Task: estimate the rVV10 result for a 2D sheet of GaSnTe (R-3m) (2-layer).
Answer: cleavage energy 0.33 J m-2

Task: estimate the HISS result for Mo<sub>2</sub>Ru<sub>3</sub>Si<sub>3</sub>Ge<sub>2</sub> (P2/m).
Answer: N(E) within ~0.4 eV of E<sub>F</sub> 0.449 states/eV per atom

Task: estimate the HISS result for the S<sub>Se</sub> defect in a sheet of MgPSe<sub>3</sub> (1 out of 24).
Answer: ionization potential 7.00 eV

Q: What does HSE06 hybrid DFT give for Al<sub>8</sub>C<sub>2</sub>S<sub>5</sub>O<sub>3</sub> (P1)?
A: The calculated band-gap energy is 3.86 eV.

Task: estimate the r2SCAN+D3(BJ)-ATM result for the In<sub>Si</sub> defect in A15 trimolybdenum silicide (Pm-3n) (25% In doping).
Answer: N(E) within ~0.4 eV of E<sub>F</sub> 0.462 states/eV per atom

Task: estimate the PET-OMat-S (machine-learned potential) result for PdAu2Zn2 (R-3m).
Answer: lowest zone-centre optic mode frequency (negative when imaginary) 86.08 1/cm

Task: estimate the DD-RSH-CAM result for NiSiO<sub>3</sub> (nickel metasilicate) (C2/c).
Answer: calculated maximum gap around the Fermi energy 6.912 eV, calculated HOMO-LUMO gap 6.912 eV and largest single-site spin moment (m<sub>max</sub>) 1.861 μB

Task: estimate the DFT (PBEsol) result for MgCd3S3Se (Pmmm).
Answer: cell volume per atom 19.9 Å^3/atom

Task: estimate the DFT (PBEsol) result for the (110) surface plane of VW<sub>8</sub> (I4/mmm) (19.9 Å thick).
Answer: γ<sub>surf</sub> 3.52 J m-2

Task: estimate the HSE06 hybrid DFT result for Pd<sub>2</sub>Ge (I4/mmm) (remark: doubtful: it includes the strain energy of another functional's geometry).
Answer: formation energy per atom -0.60 eV per atom

Task: estimate the TASK result for NaCaP (F-43m).
Answer: m<sub>e</sub>* 0.68 m0

Task: estimate the PBEsol+SOC result for the (100) surface of EuZn2Sn2 (P4/nmm) (4.5 Å film) (remark: doubtful).
Answer: N(E) within ~0.2 eV of E<sub>F</sub> 1.009 states/eV per atom

Task: estimate the DFT-LDA result for Co substituting for Cr in TiCr2 (Fd-3m) (25% Co).
Answer: N(E) within ~0.4 eV of E<sub>F</sub> 1.120 states/eV per atom

Q: What does r2SCAN+SOC give for the (010) surface of Ba4Sr3Ca2 (C2/m) (10.0 Å film)?
A: The WF is 2.51 eV.

Task: estimate the r2SCAN+rVV10 result for the Ge<sub>Bi</sub> defect in PbBiO<sub>2</sub>Cl (P2<sub>1</sub>/m) (1 out of 8).
Answer: net μ<sub>spin</sub> per cell 1 μB and largest single-site spin moment (m<sub>max</sub>) 0.185 μB

Task: estimate the r2SCAN+D3(BJ) result for the Mg<sub>Te</sub><sup>0</sup> defect in Mg<sub>2</sub>TeO<sub>5</sub> (C2/c) (supercell size: 48 atoms).
Answer: net μ<sub>spin</sub> per cell 4 μB and largest single-site spin moment (m<sub>max</sub>) 0.803 μB